Simulation summary

| Formula | Symmetry | System | Functional | Remark | Result |
|---|---|---|---|---|---|
| trigonal barium silicide | P-3m1 | Ta-for-Ba substitution, 1 of 9 replaced | r²SCAN | - | mean dopant-site bond length (CN = 6) 2.770 Å; relative variation of the volume per atom -2.142 % |
| La₆Sn₂Te₃S | P-1 | Hf-for-La substitution (next to 2 S, 1 Sn and 3 Te), 1 of 18 replaced | r²SCAN | doubtful: the result may have an error that comes from the set-up or the analysis | mean dopant-site bond length (CN = 6) 3.076 Å |
| francium silver bismuth chloride Fr₂AgBiCl₆ | Fm-3m | Zn-for-Bi substitution, 1 of 4 replaced | r²SCAN | doubtful: a reported test of magnetic order or of stability may not show what is said of it | mean dopant-site bond length (CN = 6) 2.524 Å |
| Zr4P3S | R-3m | Ta substituting for Zr (next to 6 P), 1 in 16 | r²SCAN | - | mean dopant-site bond length (CN = 6) 2.588 Å |
| indium bismuth selenide In₂Bi₂Se₅ | P-3m1 | Pb-for-In substitution, 1 of 14 replaced | rVV10 | doubtful: the cells may differ in a second way, such as a distortion that only some of them made, so their differences needn't come from the stated change | mean dopant-site bond length (CN = 6) 3.117 Å |
| Hf₄Ti₃CN₆ | R3m | Sn-for-Ti substitution (site 1 of 3), 16.7% Sn substitution | r²SCAN | - | mean dopant-site bond length (CN = 6) 2.890 Å; relative variation of the volume per atom 6.268 % |
| tantalum tungsten oxide Ta₃WO₆ | R3 | Mo-for-Ta substitution (site 3 of 3), 1 of 12 replaced | r²SCAN | - | mean dopant-site bond length (CN = 6) 2.146 Å |
| TaN | P-62m | Cr substituting for Ta (6-fold site), 11.1% Cr | r²SCAN | doubtful: the cells may differ in a second way, such as a distortion that only some of them made, so their differences needn't come from the stated change | mean dopant-site bond length (CN = 6) 2.163 Å |
| LiCa₄B₃N₆ | Im-3m | Sb-for-Ca substitution, 25% Sb substitution | PBEsol | doubtful: a label or description may not fit the structure that was computed | mean dopant-site bond length (CN = 6) 2.550 Å |
| Pb₃CdSSe₃ | P1 | Ga-for-Cd substitution, 1 of 4 replaced | r²SCAN | doubtful: a label or description may not fit the structure that was computed | mean dopant-site bond length (CN = 6) 2.883 Å |
| Cs₂SiH₆ | Fm-3m | Ga-for-Si substitution, 1 of 8 replaced | r²SCAN | doubtful | mean dopant-site bond length (CN = 6) 1.718 Å |
| geikielite (magnesium titanium trioxide) | R-3 | Cd-for-Ti substitution, 25% Cd substitution | HSE06 | doubtful: two programs disagree under PBEsol | mean dopant-site bond length (CN = 6) 2.193 Å |
| strontium lutetium oxide Sr₃Lu₄O₉ | R3 | Zr-for-Lu substitution (site 3 of 4), 1 of 8 replaced | HSE06 | - | mean dopant-site bond length (CN = 6) 2.134 Å; relative variation of the volume per atom -0.603 % |
| NaPbIrH6 | F-43m | Pt substituting for Ir, 1 in 4 | r²SCAN | - | mean dopant-site bond length (CN = 6) 1.648 Å |
| Sn5BiSb4 | Fmmm | As substituting for Sn (next to 1 Bi and 5 Sb), 1 in 15 | r²SCAN | doubtful: the cell, or its vacuum, may be too small for this result | mean dopant-site bond length (CN = 6) 3.061 Å |
| W₃ReSSe₇ | P1 | Mo-for-W substitution (next to 2 S and 4 Se), 1 of 6 replaced | r2SCAN+D3(BJ) | - | mean dopant-site bond length (CN = 6) 2.493 Å |
| zirconium titanium vanadium nitride ZrTiV₂N₄ | R-3m | P-for-N substitution (next to 3 Ti and 3 Zr), 4.17% P substitution | r²SCAN | - | mean dopant-site bond length (CN = 6) 2.395 Å |
| TaWMoN3 | P3 | Ru substituting for Mo, 1 in 6 | r²SCAN | doubtful: the result may have an error that comes from the set-up or the analysis | mean dopant-site bond length (CN = 6) 2.285 Å |
| BaBiO₃ (barium bismuth oxide) | R3 | P-for-Bi substitution (site 2 of 2), 1 of 8 replaced | HSE06 | - | mean dopant-site bond length (CN = 6) 1.753 Å; relative variation of the volume per atom -5.278 % |
| yttrium palladium selenide Y₂PdSe | R-3m | Cl-for-Se substitution, 1 of 7 replaced | r²SCAN | doubtful: the cells may differ in a second way, such as a distortion that only some of them made, so their differences needn't come from the stated change | mean dopant-site bond length (CN = 6) 3.123 Å |
| Ca₃PBr₃ | Pm-3m | Cu-for-Ca substitution, 4.76% Cu substitution | r²SCAN | doubtful: the result may have an error that comes from the set-up or the analysis | mean dopant-site bond length (CN = 6) 2.857 Å |
| ordered Zr₀.₃₇₅Ti₀.₆₂₅N | R-3m | Bi-for-Zr substitution (site 1 of 2), 16.7% Bi substitution | r²SCAN | - | mean dopant-site bond length (CN = 6) 2.958 Å; relative variation of the volume per atom 4.786 % |
| CaAsSe₃ | P1 | Cl-for-Se substitution (site 4 of 6), 1 of 18 replaced | r²SCAN | doubtful: the cell, or its vacuum, may be too small for this result | mean dopant-site bond length (CN = 6) 3.147 Å |
| HgGeTe | P3m1 | Ga-for-Hg substitution, 11.1% Ga substitution | r2SCAN+rVV10 | doubtful: the k-mesh, or the interpolation on it, may be too coarse | mean dopant-site bond length (CN = 6) 2.999 Å |
| Ag3PSe4 | Pmn21 | Ge substituting for Ag (site 2 of 2), 1 in 12 | r²SCAN | - | mean dopant-site bond length (CN = 6) 2.923 Å; relative variation of the volume per atom 0.795 % |
| titanium niobium nitride Ti₇NbN₈ | R-3m | Bi-for-Ti substitution (site 1 of 4), 14.3% Bi substitution | r²SCAN | - | mean dopant-site bond length (CN = 6) 2.914 Å; relative variation of the volume per atom 12.88 % |
| scandium bismuth selenide Sc₃Bi₂Se | C2/m | Mo-for-Bi substitution (site 2 of 3), 1 of 12 replaced | r²SCAN | - | mean dopant-site bond length (CN = 6) 2.754 Å; relative variation of the volume per atom -0.886 % |
| indium monoantimonide-IV | Cmcm | S-for-Sb substitution (6-fold site), 1 of 12 replaced | PBEsol | doubtful: the cell, or its vacuum, may be too small for this result | mean dopant-site bond length (CN = 6) 2.933 Å |
| magnesium lead tin telluride MgPb₂Sn₃Te₆ | C2/m | Bi-for-Sn substitution (site 2 of 2), 16.7% Bi substitution | PBEsol | - | mean dopant-site bond length (CN = 6) 3.155 Å; relative variation of the volume per atom 0.580 % |
| NiC₄N₆ (Ni(dca)2) | P4₂/mnm | Sb-for-Ni substitution, 1 of 4 replaced | r²SCAN | doubtful: the cells may differ in a second way, such as a distortion that only some of them made, so their differences needn't come from the stated change | mean dopant-site bond length (CN = 6) 2.385 Å; relative variation of the volume per atom 0.220 % |
| Ti4AlN3 | P63/mmc | Pb substituting for Ti (6-fold site), 12.5% Pb | r²SCAN | - | mean dopant-site bond length (CN = 6) 2.908 Å; relative variation of the volume per atom 13.02 % |
| Ca₃V₂O₈ (tricalcium divanadate) | C2/m | Fe-for-Ca substitution (site 1 of 2), 1 of 12 replaced | HSE06 | doubtful: the cell's symmetry or starting geometry may have kept it from a lower structure | mean dopant-site bond length (CN = 6) 2.221 Å |